Computed values

Calculations on BBaFO₃Zn (P-6, #174) with HSE yield a scattering efficiency of the strongest Raman line above 50 cm⁻¹ in HSE06 of 37.0 10⁻⁹ per cm and steradian, a scattering efficiency of all the Raman lines above 50 cm⁻¹, longitudinal ones aside, in HSE06 of 84.5 10⁻⁹ per cm and steradian, a share of the strongest Raman line in the spectrum's area, in HSE06 of 44 % and a highest vibration at Γ, without the longitudinal shift, in HSE06 of 1270 cm⁻¹.